Simulation summary

[vdW-DF3-opt1] Al3PAs2 (I-4m2), at 3 GPa: calculated band gap = 1.43 eV
[SCAN+rVV10] Ag10InSn (C2/m): formation energy = -0.01 eV/atom
[HSE] LaCu₃B (Pm-3m): lowest optical phonon at the zone centre (negative if imaginary) = -96.85 cm⁻¹
[CHGNet 0.3.0+D3(BJ) (machine-learned potential)] MgBe₂SeS₂ (Cc), +2.4% uniaxial strain along [001], other dimensions held: energy relative to the unstrained cell = 2.986 meV/atom, uniaxial stress, positive in tension = 2.190 GPa
[GGA-PBEsol] FrLuTe2 (P63/mmc): hole mass (harmonic mean over directions) = 0.357 m_e, shear modulus (Hill average) = 17.82 GPa, Young's modulus (Hill average) = 44.76 GPa, elastic constant C11 = 49.25 GPa, elastic constant C12 = 18.54 GPa
[GGA-PBEsol] Nowotny–Juza LiZnN, +1% uniaxial strain along [111], other dimensions held: lowest optical phonon at the zone centre (negative if imaginary) = 325.2 cm⁻¹
[mTASK] AlTe (R3m): calculated smallest direct gap = 3.581 eV
[HISS] C11b Cr2Al (I4/mmm), -1.6% biaxial strain in the (110) plane (remark: without LO-TO splitting): highest zone-center phonon frequency = 469 cm-1
[PBEsol+D3] CsKNa2S2 (P4mm) (remark: doubtful: it includes the strain energy of another functional's geometry): formation energy = -1.28 eV/atom
[HSE] CdMg2S2Se (Imm2): calculated band gap = 2.95 eV
[GGA-PBEsol] CrNiO₃ (R-3): formation energy = -1.47 eV/atom
[PET-OMAD-S (machine-learned potential)] Ba₂HfTaO₆ (Fm-3m): shear modulus (Hill average) = 98.29 GPa, Young's modulus (Hill average) = 249.5 GPa, elastic constant C11 = 361.4 GPa, elastic constant C12 = 89.78 GPa, elastic constant C44 = 78.99 GPa, Poisson's ratio (Hill average) = 0.269